| formula | system | functional | remark | ¹⁷O QCC (C_Q) [MHz] |
|---|---|---|---|---|
| a-InGaZnO4 obtained at a quenching rate of 3 K ps⁻¹ | O atom (bonded to 1 In, 1 Ga and 1 Zn; to 1 In, 1 Ga and 2 Zn without the defect; 3.38 Å from the defect) at an O vacancy holding one H (charge +1; as H on metal; the missing O was bonded to 2 Ga and 2 Zn; nearest metals Zn at 1.6 Å, Zn at 2.2 Å, Ga at 2.3 Å, Ga at 2.6 Å and Ga at 3.5 Å) | LAK on r2SCAN geometries | such values missed their lab check; a learned potential made the glass | 3.18 |